Simulation summary

Within transition-state theory on r2SCAN+rVV10, bis(cyclopentadienyl)ruthenium adsorbed on a full inhibitor layer of acetic acid (bound by AcOH + OH* → C2H3O2* + H2O; 0.7 per nm²) on amorphous SiO2 with a methylated surface, used as a model of SiOCH, having 2.8 Si-CH3 and 1.4 OH per square nanometer (1.45 nm² surface unit cell, gas-phase pressure of 10 Pa) (remark: not checked against measurements; one patch of a glass that a learned potential made; the slab may have a lower form; with estimated vibrations) is found to have a log10 θeq of the intact molecule at 250 °C, neglecting reactions of -7.7. Within transition-state theory on optB88-vdW//r2SCAN+rVV10, (tert-butylimido)tris(dimethylamido)tantalum adsorbed on a full inhibitor layer of (dimethylamino)trimethylsilane (bound by SiMe3(NMe2) → SiC5H14N* + ½ H2; 1.9 per nm²) on pristine Ru(0001) (1.57 nm² surface unit cell, gas-phase pressure of 10 Pa) (remark: not checked against measurements; with estimated vibrations) is found to have a log10 θeq of the intact molecule at 250 °C, neglecting reactions of -10.5.